BEEF-vdW predicts that BeMgZn2Te4 (P-42m) has a hole effective mass m_h* harmonically averaged over directions of 0.389 m₀, a shear modulus (VRH average) of 21.04 GPa, a VRH Young's modulus of 54.08 GPa, a Γ-point frequency of the computational cell's topmost phonon branch of 389.9 cm^-1, an alloy formation enthalpy from the P-43m parent compounds BeZn3Te4 and BeMg3Te4 of 9.653 meV/atom and a Hill-averaged Poisson ratio of 0.285.
r²SCAN predicts that AgGaTeS (I212121) (remark: doubtful) has a hole effective mass m_h* harmonically averaged over directions of 0.585 m₀.
PBEsol+U predicts that ordered Mg0.5Zn0.5BeS2 (P-42m) has a hole effective mass m_h* harmonically averaged over directions of 0.530 m₀, a shear modulus (VRH average) of 37.65 GPa, a VRH Young's modulus of 97.76 GPa, a c11 of 110.8 GPa, a c12 of 63.00 GPa and a c13 of 63.66 GPa.
DFT-LDA predicts that Al3AsSb2 (P3m1) has a hole effective mass m_h* harmonically averaged over directions of 0.192 m₀.
TM gives SrPbSb2O4Cl2 (Amm2) (remark: doubtful) a hole effective mass m_h* harmonically averaged over directions of 2.776 m₀.
GGA-PBEsol predicts that ordered Mg0.75Zn0.25Se0.25Te0.75 (R3m) has a hole effective mass m_h* harmonically averaged over directions of 0.342 m₀, a shear modulus (VRH average) of 14.40 GPa, a VRH Young's modulus of 38.71 GPa, a c11 of 64.80 GPa and a c12 of 30.85 GPa.
TM gives Au3NbTe4 (P-43m) a hole effective mass m_h* harmonically averaged over directions of 0.290 m₀.
r²SCAN predicts that InSb2O4Br (P4/mmm) has a hole effective mass m_h* harmonically averaged over directions of 0.758 m₀ and an optical transition energy (median) of 5.987 eV.
HLE16 predicts that BeO2 (Pa-3) (remark: doubtful) has a hole effective mass m_h* harmonically averaged over directions of 1.308 m₀.
GGA-PBEsol gives Na2LaBiSe2S2 (P2/m) a hole effective mass m_h* harmonically averaged over directions of 0.487 m₀, a shear modulus (VRH average) of 22.68 GPa, a VRH Young's modulus of 56.96 GPa, a Γ-point frequency of the computational cell's topmost phonon branch of 227.3 cm^-1, an alloy formation enthalpy from the P2/m parent compounds Na2LaBiS4 and Na2LaBiSe4 of 20.63 meV/atom and a Hill-averaged Poisson ratio of 0.256.
r²SCAN gives Tl7InS4 (P3m1) a hole effective mass m_h* harmonically averaged over directions of 0.651 m₀, a Γ-point frequency of the computational cell's topmost phonon branch of 220.7 cm^-1 and an alloy formation enthalpy from the P-3m1 parent compounds In2S and Tl2S of -4.289 meV/atom.
OFR2 predicts that SnSb4Te7 (P-3m1) (remark: doubtful: the gap is so narrow that the bands may be inverted) has a hole effective mass m_h* harmonically averaged over directions of 0.081 m₀.
DFT-LDA gives KBrF2 (P63/mmc) a hole effective mass m_h* harmonically averaged over directions of 1.720 m₀, a c11 of 32.51 GPa, a c12 of 19.85 GPa, a c13 of 23.62 GPa and a c33 of 39.66 GPa.
r2SCAN+D3(BJ) gives ordered InSe2.5S0.5 (P1) (remark: doubtful) a hole effective mass m_h* harmonically averaged over directions of 0.933 m₀.
r2SCAN+rVV10 predicts that NaYIn2Br6 (R3) has a hole effective mass m_h* harmonically averaged over directions of 1.899 m₀.
r²SCAN gives Li2CaCl2Br2 (Cmmm) a hole effective mass m_h* harmonically averaged over directions of 0.973 m₀.
mBJ predicts that AgHg2AlSe4 (I-42m) (remark: doubtful) has a hole effective mass m_h* harmonically averaged over directions of 0.531 m₀.
GGA-PBEsol predicts that Zn3STe2 (P3m1) has a hole effective mass m_h* harmonically averaged over directions of 0.188 m₀, a shear modulus (VRH average) of 25.82 GPa, a VRH Young's modulus of 67.16 GPa, a c11 of 94.81 GPa and a c12 of 37.40 GPa.
GGA-PBEsol predicts that Sr2Bi2O2Te3 (C2/m) (remark: doubtful) has a hole effective mass m_h* harmonically averaged over directions of 0.383 m₀.
r2SCAN+D3(BJ) gives BiSb3O6 (Pc) a hole effective mass m_h* harmonically averaged over directions of 1.013 m₀.
v2-sregTM gives Sb2S2Se (R3m) a hole effective mass m_h* harmonically averaged over directions of 0.815 m₀.
GGA-PBEsol gives GaAl6P2As5 (R3m) a hole effective mass m_h* harmonically averaged over directions of 0.239 m₀.
GGA-PBEsol gives Sr2Li2HfSe5 (C2/m) a hole effective mass m_h* harmonically averaged over directions of 0.428 m₀, a shear modulus (VRH average) of 23.76 GPa, a VRH Young's modulus of 60.24 GPa, a Hill-averaged Poisson ratio of 0.267 and a longitudinal wave velocity of the polycrystalline aggregate of 3.736 km s⁻¹.
GGA-PBEsol gives Na2Li2ZrO4 (C2/m) (remark: doubtful) a hole effective mass m_h* harmonically averaged over directions of 1.401 m₀.